First-principles data

Formula, Space group, System, Functional, Remark, Result, experiment
BaCa3O4, Pm-3m, -, hybrid DFT (HSE06), -, computed min. direct gap 3.865 eV; Hill shear modulus 60.10 GPa; Young's modulus (Voigt–Reuss–Hill average) 150.2 GPa; elastic tensor component C11 180.9 GPa; elastic tensor component C12 59.67 GPa; elastic tensor component C44 59.75 GPa, -
triclinic Mg10N4SeS3, "P1, No. 1", -, HSE12s+SOC, -, computed min. direct gap 2.441 eV; harmonic mean of the directional hole effective masses 0.492 mₑ, -
tetragonal SiGe7, "P-4m2, No. 115", -3% uniaxial strain along [001], DFT-LDA, doubtful: the gap is so narrow that the bands may be crossed or inverted, computed min. direct gap 0.230 eV, -
Sc3IrO6, R-3, "+1% biaxial strain in the (0001) plane, other dimensions held", r2SCAN-L, -, computed min. direct gap 2.214 eV, -
monoclinic BeZnHg3Te5, "Pm, No. 6", "-3% biaxial strain in the (001) plane, other dimensions held", PBE0, -, computed min. direct gap 1.510 eV, -
Na4KI5, R-3m, on the lattice of Na4AgI5, DFT (PBEsol), -, computed min. direct gap 3.833 eV, -
orthorhombic Bi2SeO6, "Ccce, No. 68", -, DFT (r2SCAN), -, computed min. direct gap 2.711 eV, -
fcc argon, -, -, r2SCAN+D3(BJ), -, computed min. direct gap 9.582 eV, band gap 14.2 eV (fcc)
orthorhombic sodium tetraselenophosphate, "Pmn21, No. 31", -, M06, -, computed min. direct gap 3.595 eV, -
monoclinic indium telluride chloride, "C2/m, No. 12", -, rev-vdW-DF2, "doubtful: the cells may differ in a second way, such as a distortion that only some of them made, so their differences needn't come from the stated change", computed min. direct gap 1.157 eV, -
MgCd5Se2Te4, P3m1, -, DFT (PBEsol), -, computed min. direct gap 0.446 eV, -
hexagonal scandium fluoride, "P63/mmc, No. 194", -, hybrid DFT (HSE06), -, computed min. direct gap 7.503 eV; harmonic mean of the directional hole effective masses 2.127 mₑ, -
cubic RhBiSe, "P213, No. 198", +2% biaxial strain in the (111) plane, DFT (r2SCAN), -, computed min. direct gap 0.740 eV, -
NaCd2InSe4, I-42m, -, GW (G0W0 from PBE), -, computed min. direct gap 1.905 eV, -
trigonal PbMg2Cl6, "P-31m, No. 162", -, BEEF-vdW, -, computed min. direct gap 4.371 eV, -
hexagonal Ge2Bi2Te5, "P-3m1, No. 164", -2.4% biaxial strain in the (0001) plane, PBE0@PBE, -, computed min. direct gap 1.587 eV, -